First-principles data

With DFT (PBE), we obtain for Li3U3P4 in I-43d a total magnetic moment per atom of 0.87 μB per atom.
With r2SCAN meta-GGA, we obtain for Cd₄RbS₄Br in No. 156 a total magnetic moment per atom of 0.00 μB per atom.
With r²SCANh, we obtain for LiInO2 in I41/amd a total magnetic moment per atom of 0.00 μB per atom.
With r2SCAN meta-GGA, we obtain for Mn2ZnAl in Fm-3m a total magnetic moment per atom of 1.74 μB per atom.
With DFT (PBE), we obtain for PtSc in No. 194 a total magnetic moment per atom of 0.00 μB per atom.
Calculations on Ti₂LaLiO₆ in No. 47 with r2SCAN meta-GGA yield a total magnetic moment per atom of 0.00 μB per atom.
Calculations on OsMgSi in No. 129 with DFT (PBE) yield a total magnetic moment per atom of 0.00 μB per atom.
With r2SCAN meta-GGA, we obtain for Co₄Fe₂VTi in No. 123 a total magnetic moment per atom of 1.56 μB per atom.
With r2SCAN meta-GGA, we obtain for IrGe in No. 186 a total magnetic moment per atom of 0.00 μB per atom.
With DFT (PBEsol), we obtain for CaH(BH4) in C2/m a total magnetic moment per atom of 0.00 μB per atom.
Calculations on Ruddlesden–Popper Ti₃La₂Li₂O₁₀ with r²SCAN+U yield a total magnetic moment per atom of 0.00 μB per atom.
Calculations on In₃Hf₂C in No. 194 with r2SCAN meta-GGA yield a total magnetic moment per atom of 0.00 μB per atom.
Calculations on Li2BaS2 in P-3m1 with r²SCAN+rVV10 yield a total magnetic moment per atom of 0.00 μB per atom.
With r2SCAN meta-GGA, we obtain for Cu3BSe3 in R3c a total magnetic moment per atom of 0.00 μB per atom.
With DFT (PBE), we obtain for NaNbO₃ (sodium niobate) in No. 14 a total magnetic moment per atom of 0.00 μB per atom.
Calculations on HgBaGeSe₄ in No. 40 with r²SCAN+rVV10 yield a total magnetic moment per atom of 0.00 μB per atom.